Simulation summary

Q: What does DFT-PBEsol give for rhombohedral ferric fluoride in R-3c (+3.38% shear strain between [11-20] and [1-100])?
A: The magnetic moment is 0.00 μB per atom.